Simulation summary

* SrTaF7 (P2_1/m, monoclinic): TASK theoretical difference between the minimum direct gap and the fundamental gap with the TASK functional 0.07 eV